Simulation summary

| crystal | symmetry | case | experiment | method | remark | result |
|---|---|---|---|---|---|---|
| rock-salt LaS | Fm-3m | neutral S vacancy, 32-atom cell, S-rich | - | r2SCAN | - | energy of formation 5.29 eV |
| GdB₂ | - | (112̄0)-oriented film, about 8 Å thick, with Sc for the outermost Gd | - | HSE06 | - | magnetic moment per atom 1.43 μB per atom |
| Si2Te3 | P-31m | sheet, 1 layer | - | r²SCAN+rVV10 | - | cleavage energy 0.33 J/m² |
| monoclinic ErNaCl₄(0 0 1) surface | P2/c | 6.8 Å film | - | HSE06 | - | maximum atom-resolved spin moment 2.961 Bohr magnetons |
| monoclinic TiLu₂MgO₆(0 1 0) surface | P2₁/c | 11.1 Å film | - | PBEsol | - | ionization potential (IP) 6.13 eV |
| tetragonal Zn₄Mg₅(1 0 0) surface | I4/mmm | 4.4 Å film | - | r2SCAN | - | electronic density of states near the Fermi level (within about 0.2 eV) 0.474 states/eV per atom |
| tetragonal CuPdSrGe₂ | I4̄m2 | - | - | r²SCAN+SOC | - | electronic density of states near the Fermi level (within about 0.2 eV) 0.452 states/eV per atom |
| orthorhombic RuTiGe | Pnma | point defect As_Ge, 1 in 8 | - | PBEsol | - | electronic density of states near the Fermi level (within about 0.4 eV) 0.604 states/eV per atom |
| BaPdZn2 | Cmcm | (001) surface, 7.6 Å film | - | LDA | doubtful: it includes the strain energy of another functional's geometry | surface energy per unit area 0.82 J/m² |
| cubic NiKCs₂F₆(1 1 0) surface | Fm3̄m | 12.5 Å film | - | HSE06 | doubtful | ionization potential (IP) 6.93 eV |
| cubic AlRh₈Mg₄Si₃ | Pm3̄m | - | - | MACE-MPA-0 (machine-learned potential) | - | K0 178 GPa |
| CuAl2-type Sn₂Fe | - | - | ordered moment = 1.6 μB (tetragonal, for Fe, neutron diffraction) | r2SCAN | not the ground state | electronic density of states near the Fermi level (within about 0.4 eV) 0.505 states/eV per atom; electron spin polarization in an energy window around EF -17.10 %; maximum atom-resolved spin moment 2.451 Bohr magnetons |
| tetragonal MgBa₂F₆(1 0 0) surface | I4/mmm | 6.0 Å film | - | optPBE-vdW | doubtful: it includes the strain energy of another functional's geometry | surface energy per unit area 0.73 J/m² |
| post-titanite CaGe₂O₅ | - | point defect Te_Ge (6-fold site), 1 in 8 | - | GW (G₀W₀@r²SCAN) | - | calculated widest band gap in the vicinity of the Fermi level 3.417 eV; calculated energy gap between occupied and unoccupied states 3.417 eV |
| tetragonal Sn₃GaIn₁₂ | P4/mmm | neutral point defect Va_Sn (site 2 of 2), 32-atom cell, from the pure elements | - | PET-MAD-S 1.6 (machine-learned potential) | - | energy of formation -0.11 eV |
| PtSnS | Pca21 | neutral Xe interstitial, 24-atom cell, from the pure elements | - | PET-OMat-S (machine-learned potential) | - | energy of formation 8.56 eV |